Compound & Symmetry & Theory & Remark & Energy relative to the Immm structure [meV/atom] \\
\hline
C49 titanium digermanide & - & GGA-PBE & - & -138.2 \\
zincblende indium monobismuthide & - & DFT-LDA & doubtful: it includes the strain energy of another functional's geometry & 32.46 \\
LiC & Fm-3m, no. 225 & PBEsol+D3(BJ) & doubtful: it includes the strain energy of another functional's geometry & 1880 \\
Ce2ZrO6 & I4/mmm & CHGNet 0.3.0 (machine-learned potential) & - & 6.06 \\